First-principles data

formula	system	method	remark	result
Zn-on-Hf substitutional defect near the amorphous HfO2/amorphous InGaZn4O7 heterointerface	1.9 Å from interface 2 in a-HfO2, coordinated by 8 O	HSE06	one site in one model; a metastable level; includes a wider rearrangement of the stack; a charge may be bound only by the small cell; this method missed its lab check; includes rebonding	unrelaxed trap level (-1 → -2, initial-state geometry) above the valence band top of amorphous InGaZn4O7 3.26 eV; relaxation energy after the vertical transition from charge -1 to -2 2.08 eV; mass-weighted displacement ΔQ between charge states -1 and -2 18.2 amu^½ Å
N-on-O substitutional defect near the amorphous Al2O3/amorphous InGaZn4O7 heterointerface	site with 2 Al and 2 Zn neighbors in amorphous Al2O3, 0.0 Å away from interface 1	HSE06	one site in one model; includes a wider rearrangement of the stack; not converged with the cell's size; this method missed its lab check; includes rebonding	unrelaxed trap level (+1 → +2, initial-state geometry) above the valence band top of amorphous InGaZn4O7 -0.15 eV; relaxation energy after the vertical transition from charge +1 to +2 1.75 eV; mass-weighted displacement ΔQ between charge states +2 and +1 7.0 amu^½ Å